compound, symmetry, system, theory, remark, result
amorphous InGaZnO_x (In/Ga/Zn molar ratio 2/3/1), -, "Ga atom (bonded to 4 O; 3.15 Å from the defect) at interstitial H (charge -1; as H on metal; nearest metals Zn at 1.6 Å, Ga at 2.6 Å, Ga at 2.7 Å, Ga at 3.1 Å and Ga at 3.1 Å)", DFT-r2SCAN, "not checked against measurements; a learned potential made the glass; usually not the lowest form at this charge; without the cell's charged background, about 0.2 eV higher per unit of positive charge; with the core hole its sign may differ", initial-state Ga 1s binding-energy shift (relative to its element's mean in the defect-free film) -0.37 eV; initial-state Ga 1s binding-energy shift (relative to the same atom without the defect) -0.05 eV
gas-phase reaction SiI3OC(CH3)(CHC(CH3)(O)) → CH3C(O)CHCCH2 + SiI3OH, -, -, ωB97M(2)//PBE0-D3(BJ), the same calculation in ωB97M-V missed its lab check on main-group barriers, activation enthalpy at 298 K (one step) 307.7 kJ/mol
a-InGaZnO₄ obtained at a quenching rate of 3 K ps⁻¹, -, "Zn atom (bonded to 4 O; 3.76 Å from the defect) at interstitial H (charge +1; as a hydroxyl; nearest metals Zn at 2.3 Å, Ga at 2.4 Å, In at 2.5 Å, In at 2.8 Å and Zn at 3.0 Å)", HSE06 on r2SCAN geometries, such values missed their lab check; a learned potential made the glass; includes a lasting rearrangement of the glass, quadrupole coupling C_Q of ⁶⁷Zn -22.1 MHz
ruthenium, -, substitutional Mn, DFT-PBEsol, this method missed its lab check, change in formation energy at +1% strain under uniaxial stress along [100] 26 meV
the reaction MoH* → Mo* + H* on Mo(110), -, -, harmonic transition-state theory on r2SCAN+rVV10//rev-vdW-DF2, the same calculation in rev-vdW-DF2 missed its lab check on barriers, "log10 of the forward rate constant in s⁻¹ (200 °C) 11.5; log10 of the forward rate constant in s⁻¹ (300 °C) 11.8; log10 of the forward rate constant in s⁻¹ (400 °C) 12.0; log10 of the backward rate constant in s⁻¹ (300 °C, per site at unit coverages) 10.3"
"Zr–Ta pair (neutral atoms, isolated)", -, "most stable electronic state found, E = 0 for the dissociated atoms", scalar-relativistic LDA, "not checked against measurements; lacks spin-orbit coupling, which matters here", interaction energy (1.1 Å apart) 129.1 eV; interaction energy (1.2 Å apart) 78.55 eV; interaction energy (1.3 Å apart) 46.63 eV; interaction energy (1.4 Å apart) 26.26 eV; interaction energy (1.5 Å apart) 13.41 eV; interaction energy (1.6 Å apart) 5.472 eV
a-SiO₂ with an OH site density of 4.1 sites/nm², -, "reaction O-[C5H13O2Si]* + Hf(OtBu)4 → O-Hf(OtBu)3* + [C5H13O2Si]OtBu (Hf(OtBu)4 = tetrakis(tert-butoxo)hafnium) at a full inhibitor layer of trimethoxy(propyl)silane (bound by Si(nPr)(OMe)3 + H* → SiC5H13O2* + CH4O; 2.8 per nm²), at a gas pressure of 10 Pa, in a 1.45 nm² simulation cell", transition-state theory on optB88-vdW//r2SCAN+rVV10, "not checked against measurements; from a constrained structure, not a true saddle; one patch of a glass that a learned potential made; the slab has a lower form; with estimated vibrations", log10 of the rate constant of the reaction from the adsorbed state in s⁻¹ (250 °C) -43.4
"amorphous Si₃N₄ film surface with NH₂ and NH site densities of 4.3 and 4.3 nm⁻², respectively", -, "reaction BuNH2 → C4H11N* (in which the surface's N-Si bond parts; BuNH2 = butylamine), surface cell area 1.16 nm²", ωB97M-V//r2SCAN+rVV10, not checked against measurements; its edge-sharing tetrahedra may be unusually reactive; one patch of a glass that a learned potential made; other bonds change too; the slab has a lower form, "reaction energy (from the separated reactants to the adsorbed products, with the surface annealed) -1.41 eV"
Au2/W(110), -, "lowest-energy 2D structure, lying flat", r2SCAN+rVV10, -, shortest Au-Au distance within the cluster 3.04 Å; shortest distance to a surface W atom 2.67 Å; net Bader charge on the cluster -1.05 e; net Hirshfeld spin moment on the cluster 0.0 μB; adhesion energy against the free cluster frozen in this shape (positive if bound) 6.93 eV
pre-reaction complex of the gas-phase ligand exchange WCl₅ + SiH₂I₂ → WCl₄I + SiH₂ClI, -, S = 1/2, ωB97X-D3(BJ), -, W-Cl distance (bond that the reaction breaks) 2.34 Å; W-Cl Mayer bond order (bond that the reaction breaks) 0.98; Si-I distance (bond that the reaction breaks) 2.46 Å; Si-I Mayer bond order (bond that the reaction breaks) 0.99; W-I distance (bond that the reaction forms) 2.89 Å; W-I Mayer bond order (bond that the reaction forms) 0.46
polar orthorhombic hafnium oxide, #29, "O-H pair (Oᵢ–Hᵢ), charge +1, at a 3-fold site of O, C1 symmetry, local vibrational mode: the 3rd highest of 4, a bend or wag of H across its bond to O", HSE06 at r2SCAN's lattice, the structure may be metastable in r2SCAN, harmonic wavenumber 969 cm-1
Σ3 (111)[1-10] symmetric tilt grain boundary in L12 Al3Sc, -, -, RPBE, not checked against measurements, work of separation 2.15 J/m²
monoclinic (P21/c) ZrO2 with Cr on 6.25% of the cation sites and compensating vacancies on 1.56% of the O sites, -, "stress-free, one quasi-random Zr30Cr2O63 cell", DFT (LDA), -, mean static permittivity (at fixed strain) 19.2; lowest principal static permittivity (at fixed strain) 16.2; middle principal static permittivity (at fixed strain) 19.8; highest principal static permittivity (at fixed strain) 21.7
SiGe (F-43m) with B on 1.56% of the Si sites (3.7×10²⁰ cm⁻³), -, "ordered alloy, periodic array of neutral dopants, at the undoped r2SCAN lattice, no spin-orbit coupling", LAK on r2SCAN geometries, not checked against measurements, shift of the valence band edge on doping (aligned at the host's cores) 0.044 eV; spectral weight kept by the valence band edge 99 %; share of the valence band edge on B 1.1 %; shift of the conduction band edge on doping (aligned at the host's cores) 0.032 eV; spectral weight kept by the conduction band edge 100 %; share of the conduction band edge on B 0.3 %
4H-silicon carbide, -, "vacancy-N pair (V_C–N_C), 4H polytype, charge -1, Cs symmetry, atom: the defect's N, with 3 Si as neighbours", DFT-r2SCAN, -, "on-site force constant (stiffest axis, with all other atoms held) 26.6 eV/Å²; on-site force constant (middle axis, with all other atoms held) 26.0 eV/Å²; on-site force constant (softest axis, with all other atoms held) 10.6 eV/Å²"
"layered hexagonal phase of AlN with a gallium cation fraction of 83.3%, constrained to stay flat", -, "cell and ions relaxed to zero stress, single Ga₄₀Al₈N₄₈ SQS cell", r2SCAN+rVV10, -, effective coordination number of Ga 3.6; mean bond length of Ga 1.941 Å; effective coordination number of Al 4.1; mean bond length of Al 1.932 Å; effective coordination number of N 3.7; mean bond length of N 1.940 Å